Simulation summary

formula, space group, theory, shear modulus (Hill average) [GPa], Young's modulus (Hill average) [GPa], elastic constant C11 [GPa], elastic constant C12 [GPa], elastic constant C44 [GPa], Poisson's ratio (Hill average)
ScMnCuPt, "F4̄3m, #216", MACE-MPA-0 (machine-learned potential), 30.43, 83.67, 123.5, 105.3, 64.25, 0.375